Computed values

At the r²SCAN level, interstitial H in amorphous In-Ga-Zn oxide (In:Ga:Zn = 3:2:1) (charge +1, as a hydroxyl whose O is bonded to In at 2.09 Å, In at 2.19 Å, with the next O 1.79 Å from H) (remark: a learned potential made the glass; this method's wavenumbers just missed their lab check) shows an O-H stretching frequency in the harmonic approximation of 3341 cm^-1, an O-H bond length of 0.985 Å and a Q_B(H) of 0.61 e.

At the r²SCAN level, N-doped amorphous In-Zn-O (one N_O, In:Zn = 1:3) (charge 0, with N bonded to Zn at 1.93 Å, Zn at 1.95 Å, Zn at 2.00 Å, Zn at 2.02 Å) (remark: a learned potential made the glass) shows a q_Bader of that N of -1.21 e.

According to ωB97M-V/SMD//B3LYP-D4, Nb–N bond scission by HCl(aq) in the NbO(OH)2-NHNbO(OH)2 cluster model of an oxidized Nb nitride surface (3 extra explicit H2O, [preassociated etchant] = 1 M, via initial coordination of the entering group to the metal) (remark: this method missed its lab check; includes the metal's uptake of water; the metal may hold too few waters; forms with a further bridge, which can be much lower, were left out) has a G_rel of the reactant complex (RC) at 25 °C, with the infinitely separated reactants set to zero of -85.0 kJ/mol, a free energy of the Nb–Cl bond-forming transition state TS1 relative to the isolated reactants at 25 °C of -62.9 kJ/mol, a G(intermediate) − G(separated reactants) at 25 °C (bond intact, new non-aqua ligand on the metal) of -90.7 kJ/mol and a ΔG_PC relative to isolated reactants (T = 25 °C) of -123.7 kJ/mol.

According to transition-state theory on r2SCAN+rVV10, one Kr atom in SiOCN (amorphous, 11 at% H, model formula Si40O40N18C10H14) (one cell's bottleneck, ring composition 11 Si, 2 C, 2 N, 7 O, center 2.29 Å from the nearest unperturbed host atom, shortest guest–host distance 2.47 Å (Kr–H)) (remark: not checked against measurements; the glass is a bond-switching model; uncertain by an order of magnitude or more; a real film may be far more permeable) has a log10 of that cell's dilute-gas permeability in mol/(m s Pa) at 200 °C of -20.2 and a log10 of that cell's dilute-gas permeability in mol/(m s Pa) at 400 °C of -18.4.

At the harmonic transition-state theory on RPBE//rev-vdW-DF2 level, the reaction NbCp(CO)4* → Nb(cyclo[CCHCHCHCH])(CO)4* + H* on Si-terminated NbSi2(10-12) (remark: the surface itself rearranges; the barrier may be far too high, as the path may not begin at the reactant's lowest pose; only an estimate, as no saddle converged; the reactant is unbound in this method, so this means little) shows a log10 k_fwd (s⁻¹) at 200 °C of 0.5, a log10 k_fwd (s⁻¹) at 300 °C of 2.4 and a log10 k_fwd (s⁻¹) at 400 °C of 3.8.

According to transition-state theory on rev-vdW-DF2//r2SCAN+rVV10, the reaction [C2H5S]* + Hf(NMe2)4 → NMe2* + [C2H5S]Hf(NMe2)3 (Hf(NMe2)4 = tetrakis(dimethylamido)hafnium) at a full inhibitor layer of ethanethiol (bound by EtSH → C2H5S* + ½ H2; 6.1 per nm²) on clean (110) facet of W (1.48 nm² supercell, gas pressure 10 Pa) (remark: not checked against measurements; from a constrained structure, not a true saddle; the final products' energy is unknown; with estimated vibrations) has a log10 of the net rate per site in s⁻¹ at 150 °C, for this reaction in the absence of competing ones of -63.8, a log10 of the net rate per site in s⁻¹ at 250 °C, for this reaction in the absence of competing ones of -52.9 and a log10 of the net rate per site in s⁻¹ at 350 °C, for this reaction in the absence of competing ones of -45.5.

According to r2SCAN on HSE06 geometries, interstitial Fe next to interstitial H in diamond cubic Si (space group Fd-3m) (charge +2, spin 3/2, about Cs symmetry, nucleus: Si with 4 Si at 2.35 to 2.41 Å and 1 Fe at 2.77 Å, 2.77 Å from the atom with the most spin, mean of 2 alike) (remark: the isotropic part lacks core polarization) has an isotropic hyperfine interaction with the ²⁹Si nucleus of -4.48 MHz and an axial component b of the ²⁹Si hyperfine tensor (A∥ = a + 2b) of -0.54 MHz.

According to LDA on r2SCAN+rVV10 geometries, a tetragonal P4mm KNbO3(001) ferroelectric capacitor with Rh(001) electrodes under short-circuit boundary conditions (17 cation planes thick, ending in KO, fcc Rh strained to fit the film, abrupt single-domain model) (remark: not checked against measurements; a band edge is near the Fermi level in r2SCAN+rVV10, so carriers may spill into the film) has a through-thickness electric field in the film (positive along P, negative against it) of -1.8 MV/cm.

At the HSE06 on r2SCAN geometries level, an O atom (bonded to 1 In, 1 Ga and 1 Zn; 2.51 Å from the defect) at an O vacancy (charge +2; the missing O was bonded to 2 In, 1 Ga and 1 Zn; nearest metals Zn at 1.8 Å, Ga at 2.5 Å, In at 2.6 Å, In at 2.7 Å and Zn at 3.5 Å) in amorphous In-Ga-Zn oxide (In:Ga:Zn = 4:2:3) (remark: such values missed their lab check; a learned potential made the glass; the structure isn't a minimum in HSE06) shows a ¹⁷O C_Q of 4.50 MHz.

According to r²SCAN, Zn migration by the vacancy mechanism in TiC (space group Fm-3m) (on C's site, paired with a vacancy of C) (remark: not checked against measurements) has a solute–vacancy binding enthalpy at 0 K (positive when the pair is bound) of 0.10 eV.

At the GGA-PBEsol level, P substituting for Al at the Σ5 (310)[001] symmetric tilt grain boundary in CsCl-type RuAl (1.18 solute atoms per nm²) (remark: not checked against measurements) shows an E_seg (best site, relative to the matching site in bulk RuAl, negative if bound) of -0.59 eV.

At the rev-vdW-DF2//r2SCAN+rVV10 level, bis(ethylcyclopentadienyl)ruthenium adsorbed on a full inhibitor layer of CF3COOH (bound by CF3COOH → C2O2F3* + ½ H2; 6.1 per nm²) on clean (111) facet of Cu (surface cell area 1.48 nm²) (remark: not checked against measurements; the adsorbed precursor is ionized, so this holds only at about one per cell) shows an energy of molecular adsorption, with negative values meaning bound of -0.87 eV.

According to LAK, ZrCo3B2 (space group #191) (after r2SCAN structural relaxation) (remark: the lattice has imaginary phonons at 295 K in one or more functionals) has a ballistic conductance per unit area across the (0001) plane of 1.02 ×10¹⁵ S/m², a ballistic conductance per unit area across the (10-10) plane of 0.381 ×10¹⁵ S/m², a ballistic conductance per unit area across the (11-20) plane of 0.378 ×10¹⁵ S/m² and a ballistic conductance per unit area across the (10-11) plane of 0.881 ×10¹⁵ S/m².

According to B2GP-PLYP-D3(BJ)//ωB97X-D3(BJ), the gas-phase ion-pair formation e⁻ + TiCl2(NMe2) → TiCl(NMe2)⁺ + Cl⁻ + e⁻ (remark: not checked against measurements) has a thermochemical reaction threshold ΔE(0 K) of 8.05 eV.

At the r2SCAN+rVV10 level, HfO2:Si (Pca2₁, Si on 6.25% of cation sites) ((111) film, ε_xx = ε_yy = -1%, single SQS cell (Hf30Si2O64)) shows a mean Born dynamical charge of Si of 4.24 e, a mean Born dynamical charge of Hf of 5.18 e and a mean Born dynamical charge of O of -2.56 e.

At the r2SCAN-D4//ωB97X-D3(BJ) level, the gas-phase dissociation phenol → C6H5O (SMILES Oc1[c]cccc1) + H (remark: not checked against measurements) shows a bond dissociation energy (BDE) at 0 K of 4.57 eV.